Within r²SCAN, monoclinic HfO2 (P21/c) alloyed with Mg and Mo at 3.12% and 3.12% of the metal sites, respectively (stress-free, one quasi-random Hf30MgMoO64 cell) (remark: not checked against measurements) is found to have a shortest edge of the pseudocubic cell of 5.106 Å, a middle edge of the pseudocubic cell of 5.169 Å and a longest edge of the pseudocubic cell of 5.291 Å. Within r²SCAN, Y/W co-doped tetragonal HfO2 (P42/nmc) with 6.25% Y and 3.12% W on the cation sites (stress-free, one quasi-random Hf29Y2WO64 cell) (remark: not checked against measurements) is found to have a shortest edge of the pseudocubic cell of 5.081 Å, a middle edge of the pseudocubic cell of 5.086 Å and a longest edge of the pseudocubic cell of 5.223 Å. Within r²SCAN+rVV10, tetragonal (P42/nmc) Hf0.5Zr0.5O2 with Pr on 18.8% of the cation sites and compensating vacancies on 4.69% of the O sites (stress-free, one quasi-random Hf13Zr13Pr6O61 cell) (remark: not checked against measurements; the tetragonal cell is distorted, and is tetragonal only on average; nearer to cubic than to tetragonal) is found to have a shortest edge of the pseudocubic cell of 5.169 Å, a middle edge of the pseudocubic cell of 5.178 Å and a longest edge of the pseudocubic cell of 5.200 Å. the monoclinic P21/c phase of HfO2 with 1.56% of the O atoms removed for charge compensation and 6.25% of the cations replaced by Y, layer by layer, in adjacent cation planes normal to the b axis of the ferroelectric phase (stress-free, Hf30Y2O63 cell) was studied in HSE (remark: not checked against measurements), where its shortest edge of the pseudocubic cell equals 5.148 Å, its middle edge of the pseudocubic cell equals 5.189 Å and its longest edge of the pseudocubic cell equals 5.316 Å. Within r²SCAN+rVV10, gadolinium-doped o-HfO2 (Pbcn), dopant content 6.25% of cation sites, compensating oxygen-vacancy content 1.56% of oxygen sites (clamped to the polar phase's (001) plane at -3% biaxial strain, in its own lowest orientation, one quasi-random Hf30Gd2O63 cell) (remark: not checked against measurements) is found to have a shortest edge of the pseudocubic cell of 4.885 Å, a middle edge of the pseudocubic cell of 5.093 Å and a longest edge of the pseudocubic cell of 5.751 Å. Ti-doped Pbcn Hf0.75Zr0.25O2 (3.12 cat.% Ti) (stress-free, one quasi-random Hf23Zr8TiO64 cell) was studied in GGA-PBEsol (remark: not checked against measurements), where its shortest edge of the pseudocubic cell equals 4.915 Å, its middle edge of the pseudocubic cell equals 5.189 Å and its longest edge of the pseudocubic cell equals 5.698 Å. Within GGA-PBEsol, antipolar orthorhombic (Pbca) ZrO2 doped with 12.5 cat.% Al, charge-compensated by oxygen vacancies on 3.12% of the O sites (clamped to the polar phase's (001) plane at -2% biaxial strain, in its own lowest orientation, one quasi-random Zr28Al4O62 cell) (remark: not checked against measurements) is found to have a shortest edge of the pseudocubic cell of 4.919 Å, a middle edge of the pseudocubic cell of 5.120 Å and a longest edge of the pseudocubic cell of 5.190 Å. Within LDA, K-doped, O-deficient tetragonal ZrO2 (P42/nmc) with K on 6.25% of cation sites and compensating vacancies on 4.69% of O sites (stress-free, one quasi-random Zr30K2O61 cell) (remark: not checked against measurements; the tetragonal cell is distorted, and is tetragonal only on average; nearer to cubic than to tetragonal) is found to have a shortest edge of the pseudocubic cell of 5.077 Å, a middle edge of the pseudocubic cell of 5.079 Å and a longest edge of the pseudocubic cell of 5.103 Å. Within LDA, antipolar orthorhombic (Pbca) HfO2 doped with 6.25 cat.% Er, charge-compensated by oxygen vacancies on 1.56% of the O sites (clamped to the polar phase's (001) plane at -2% biaxial strain, in its own lowest orientation, one quasi-random Hf30Er2O63 cell) (remark: not checked against measurements) is found to have a shortest edge of the pseudocubic cell of 4.891 Å, a middle edge of the pseudocubic cell of 5.089 Å and a longest edge of the pseudocubic cell of 5.202 Å. Within r²SCAN+rVV10, monoclinic HfO2 (P21/c) alloyed with Ba and Nb at 6.25% and 12.5% of the metal sites, respectively (stress-free, one quasi-random Hf26Nb4Ba2O64 cell) (remark: not checked against measurements) is found to have a shortest edge of the pseudocubic cell of 5.150 Å, a middle edge of the pseudocubic cell of 5.196 Å and a longest edge of the pseudocubic cell of 5.294 Å. Within r²SCAN, Na-doped, O-deficient tetragonal HfO2 (P42/nmc) with Na on 6.25% of cation sites and compensating vacancies on 4.69% of O sites (stress-free, one quasi-random Hf30Na2O61 cell) (remark: not checked against measurements; the tetragonal cell is distorted, and is tetragonal only on average) is found to have a shortest edge of the pseudocubic cell of 5.090 Å, a middle edge of the pseudocubic cell of 5.098 Å and a longest edge of the pseudocubic cell of 5.132 Å. Within LDA, nitrogen-doped polar orthorhombic Hf0.5Zr0.5O2 (space group Pca2_1), N on 3.12% of anion sites, compensating V_O on 1.56% of O sites (clamped to the polar phase's (111) plane at -2% biaxial strain, in its own lowest orientation, one quasi-random Hf16Zr16O61N2 cell) (remark: not checked against measurements) is found to have a shortest edge of the pseudocubic cell of 4.976 Å, a middle edge of the pseudocubic cell of 4.999 Å and a longest edge of the pseudocubic cell of 5.155 Å. La,Nb-codoped polar orthorhombic ZrO2 (Pca2₁) with 6.25% La and 6.25% Nb on the cation sites (clamped to the polar phase's (001) plane at -2% biaxial strain, in its own lowest orientation, one quasi-random Zr28La2Nb2O64 cell) was studied in LDA (remark: not checked against measurements), where its shortest edge of the pseudocubic cell equals 4.951 Å, its middle edge of the pseudocubic cell equals 5.126 Å and its longest edge of the pseudocubic cell equals 5.255 Å. Within r²SCAN+rVV10, Sr/Nb co-doped tetragonal Hf0.5Zr0.5O2 (P42/nmc) with 6.25% Sr and 12.5% Nb on the cation sites (stress-free, one quasi-random Hf13Zr13Nb4Sr2O64 cell) (remark: not checked against measurements; the tetragonal cell is distorted, and is tetragonal only on average) is found to have a shortest edge of the pseudocubic cell of 5.083 Å, a middle edge of the pseudocubic cell of 5.105 Å and a longest edge of the pseudocubic cell of 5.304 Å. Within GGA-PBEsol, polar Pca2₁ Hf0.5Zr0.5O2 containing Sr on 3.12% of cation sites together with compensating O-site vacancies on 1.56% of O sites (clamped to the polar phase's (001) plane at -1% biaxial strain, in its own lowest orientation, one quasi-random Zr16Hf15SrO63 cell) (remark: not checked against measurements) is found to have a shortest edge of the pseudocubic cell of 4.990 Å, a middle edge of the pseudocubic cell of 5.115 Å and a longest edge of the pseudocubic cell of 5.200 Å. antipolar orthorhombic (Pbca) HfO2 doped with 6.25 cat.% Sc, charge-compensated by oxygen vacancies on 1.56% of the O sites (clamped to the polar phase's (111) plane at +3% biaxial strain, in its own lowest orientation, one quasi-random Hf30Sc2O63 cell) was studied in r²SCAN+rVV10 (remark: not checked against measurements), where its shortest edge of the pseudocubic cell equals 5.073 Å, its middle edge of the pseudocubic cell equals 5.108 Å and its longest edge of the pseudocubic cell equals 5.290 Å. Within HSE, tetragonal (P42/nmc) ZrO2 with Al on 6.25% of the cation sites and compensating vacancies on 1.56% of the O sites, with the dopants filling adjacent cation planes in turn, normal to the polar phase's c axis (stress-free, Zr30Al2O63 cell) (remark: not checked against measurements) is found to have a shortest edge of the pseudocubic cell of 5.061 Å, a middle edge of the pseudocubic cell of 5.062 Å and a longest edge of the pseudocubic cell of 5.189 Å. Within LDA, Li-doped, O-deficient tetragonal HfO2 (P42/nmc) with Li on 6.25% of cation sites and compensating vacancies on 4.69% of O sites (stress-free, one quasi-random Hf30Li2O61 cell) (remark: not checked against measurements; the tetragonal cell is distorted, and is tetragonal only on average) is found to have a shortest edge of the pseudocubic cell of 5.029 Å, a middle edge of the pseudocubic cell of 5.041 Å and a longest edge of the pseudocubic cell of 5.050 Å. Ti-doped Pbcn Hf0.5Zr0.5O2 (12.5 cat.% Ti) (clamped to the polar phase's (001) plane at -2% biaxial strain, in its own lowest orientation, one quasi-random Hf14Zr14Ti4O64 cell) was studied in r²SCAN (remark: not checked against measurements), where its shortest edge of the pseudocubic cell equals 4.909 Å, its middle edge of the pseudocubic cell equals 5.161 Å and its longest edge of the pseudocubic cell equals 5.693 Å. Within GGA-PBEsol, antipolar o-Hf0.5Zr0.5O2 (Pbca) with 6.25% of cation sites occupied by Mg and 12.5% by Ta (stress-free, one quasi-random Hf13Zr13Ta4Mg2O64 cell) (remark: not checked against measurements) is found to have a shortest edge of the pseudocubic cell of 4.983 Å, a middle edge of the pseudocubic cell of 5.040 Å and a longest edge of the pseudocubic cell of 5.210 Å. tin-doped ZrO2 in the polar Pca2_1 phase, Sn on 6.25% of cation sites (clamped to the polar phase's (001) plane at -2% biaxial strain, in its own lowest orientation, one quasi-random Zr30Sn2O64 cell) was studied in LDA (remark: not checked against measurements), where its shortest edge of the pseudocubic cell equals 4.914 Å, its middle edge of the pseudocubic cell equals 5.112 Å and its longest edge of the pseudocubic cell equals 5.235 Å. ferroelectric orthorhombic (Pca2_1) Hf0.5Zr0.5O2 with 1.56% uncompensated oxygen vacancies (per O site) (clamped to the polar phase's (001) plane at +2% biaxial strain, in its own lowest orientation, one quasi-random Hf16Zr16O63 cell) was studied in GGA-PBEsol (remark: not checked against measurements), where its shortest edge of the pseudocubic cell equals 4.968 Å, its middle edge of the pseudocubic cell equals 5.135 Å and its longest edge of the pseudocubic cell equals 5.345 Å. Lu-doped, O-deficient tetragonal HfO2 (P42/nmc) with Lu on 6.25% of cation sites and compensating vacancies on 1.56% of O sites (clamped to the polar phase's (111) plane at +2% biaxial strain, in its own lowest orientation, one quasi-random Hf30Lu2O63 cell) was studied in r²SCAN+rVV10 (remark: not checked against measurements; the tetragonal cell is distorted, and is tetragonal only on average), where its shortest edge of the pseudocubic cell equals 5.085 Å, its middle edge of the pseudocubic cell equals 5.099 Å and its longest edge of the pseudocubic cell equals 5.198 Å. Within HSE, monoclinic ZrO2 (P21/c) alloyed with Sr and Ta at 6.25% and 12.5% of the metal sites, respectively (stress-free, one quasi-random Zr26Ta4Sr2O64 cell) (remark: not checked against measurements) is found to have a shortest edge of the pseudocubic cell of 5.169 Å, a middle edge of the pseudocubic cell of 5.209 Å and a longest edge of the pseudocubic cell of 5.330 Å.